Computed values

Calculations on the (010) surface of FrPbBi in Imm2 (10.8 Å film) with PET-MAD-S 1.6 (machine-learned potential) yield a surface energy of 0.20 J m-2. Calculations on the CuKTe (11$\bar{2}$0) surface in P6$_{3}$/mmc, No. 194 (film thickness 8.8 Å) with PBEsol yield a surface energy of 0.40 J m-2. With r2SCAN+D3(BJ)-ATM, we obtain for the AlGa$_{2}$Sb$_{3}$ (100) surface in Cmc2$_{1}$, No. 36 (film thickness 19.4 Å) (remark: doubtful: it includes the strain energy of another functional's geometry) a surface energy of 0.59 J m-2. Calculations on the Cl$_{6}$NbRb$_{2}$ (111) surface in Fm$\bar{3}$m, No. 225 (film thickness 11.5 Å) with r2SCAN+SOC (remark: doubtful: it includes the strain energy of another functional's geometry) yield a surface energy of 0.09 J m-2. Calculations on the CoNi$_{3}$Pt$_{2}$ (10$\bar{1}$0) surface in P$\bar{3}$m1, No. 164 (film thickness 9.1 Å) with r2SCAN yield a surface energy of 1.94 J m-2. With r2SCAN, we obtain for the GaGeMg$_{4}$Pt$_{2}$ (11$\bar{2}$0) surface in P$\bar{6}$m2, No. 187 (film thickness 10.9 Å) a surface energy of 1.18 J m-2. Calculations on the Al$_{3}$Ga$_{2}$IrSc$_{3}$ (10$\bar{1}$0) surface in P$\bar{6}$2m, No. 189 (film thickness 23.0 Å) with PBEsol yield a surface energy of 1.79 J m-2. Calculations on the FePd$_{3}$ (11$\bar{2}$0) surface in R$\bar{3}$m, No. 166 (film thickness 8.2 Å) with r2SCAN yield a surface energy of 1.82 J m-2. Calculations on the Ga$_{2}$MgPt$_{2}$Zn$_{2}$ (11$\bar{2}$0) surface in R$\bar{3}$m, No. 166 (film thickness 4.3 Å) with HSE06 (remark: doubtful: it includes the strain energy of another functional's geometry) yield a surface energy of 1.05 J m-2. With PET-OMat-S (machine-learned potential), we obtain for the CdHg$_{4}$S$_{2}$Se$_{3}$ (100) surface in I$\bar{4}$m2, No. 119 (film thickness 6.4 Å) a surface energy of 0.20 J m-2. With LDA, we obtain for the BaSe$_{2}$Zn (101) surface in P4$_{2}$/m, No. 84 (film thickness 12.8 Å) (remark: doubtful: it includes the strain energy of another functional's geometry) a surface energy of 0.48 J m-2. Calculations on the AsSn$_{3}$Te$_{2}$ (110) surface in I4/mmm, No. 139 (film thickness 12.1 Å) with LDA (VWN) (remark: doubtful: it includes the strain energy of another functional's geometry) yield a surface energy of 0.31 J m-2. Calculations on the (10-10) surface of Sc2PdGa3 in P63/mmc (13.7 Å film) with r2SCAN yield a surface energy of 1.25 J m-2. With TM, we obtain for the AgI$_{2}$Rb (100) surface in I$\bar{4}$m2, No. 119 (film thickness 9.0 Å) (remark: doubtful: it includes the strain energy of another functional's geometry) a surface energy of 0.20 J m-2. Calculations on the BaCa$_{4}$Zn (110) surface in P4/mmm, No. 123 (film thickness 10.8 Å) with HSE06 (remark: doubtful: it includes the strain energy of another functional's geometry) yield a surface energy of 0.40 J m-2. Calculations on the SbSc (11$\bar{2}$0) surface in P6$_{3}$/mmc, No. 194 (film thickness 8.2 Å) with PBEsol yield a surface energy of 1.10 J m-2. Calculations on the CdPb$_{3}$S$_{4}$ (100) surface in Imm2, No. 44 (film thickness 4.1 Å) with HSE06 yield a surface energy of 0.13 J m-2. With HSE06, we obtain for the (101) surface of Sc4Zr5 in I4/mmm (8.1 Å film) (remark: doubtful: it includes the strain energy of another functional's geometry) a surface energy of 1.55 J m-2. With r2SCAN, we obtain for the BiScSe$_{3}$ (100) surface in P2$_{1}$/m, No. 11 (film thickness 13.0 Å) a surface energy of 0.58 J m-2. Calculations on the (001) surface of YCo4Sn2Ge4 in I-42m (12.5 Å film) with LDA (remark: doubtful: it includes the strain energy of another functional's geometry) yield a surface energy of 1.59 J m-2. With HSEsol, we obtain for the Co$_{3}$Pt (100) surface in I4/mmm, No. 139 (film thickness 7.2 Å) (remark: doubtful: it includes the strain energy of another functional's geometry) a surface energy of 1.93 J m-2. Calculations on the (100) surface of LaVNiP2 in I-4m2 (3.8 Å film) with HSE06 (remark: doubtful: it includes the strain energy of another functional's geometry) yield a surface energy of 1.08 J m-2. Calculations on the CLa$_{3}$Sb (10$\bar{1}$0) surface in P6$_{3}$/mmc, No. 194 (film thickness 12.1 Å) with r2SCAN+SOC yield a surface energy of 0.58 J m-2. Calculations on the BaBr$_{2}$H$_{4}$O$_{2}$ (001) surface in C2/c, No. 15 (film thickness 11.4 Å) with PBEsol yield a surface energy of 0.20 J m-2.